bare, unpassivated (101) surface of the anatase polymorph of TiO2, surface Ti atom (bonded to 5 O, and to O of the adsorbate; 0.9 Å below the adsorbate-free surface's top heavy atom; one of 2 alike) beside intact adsorbed Mo(CO)6, surface coverage 0.86 nm⁻² by r2SCAN on r2SCAN+rVV10 geometries => atoms-in-molecules (AIM) charge on Ti in the ground state 2.27 e
junction of amorphous HfO2 and amorphous SiO2 between TiN(001) slabs with its oxygen content raised by 1.7 atoms per square nanometer, Ti atom (bonded to 5 N at 1.99 to 2.17 Å and 1 Cl at 2.69 Å; bonded to the added Cl; in the electrode's outer plane against the amorphous HfO2) at Cl on O's site (2.4 Å into the amorphous HfO2 from the electrode's outer plane) in a stack by r²SCAN (remark: one small model of the interface; the stack has a lower, rebuilt form; includes a wider rearrangement of the stack) => titanium net charge from Bader partitioning of the ground-state density 1.83 e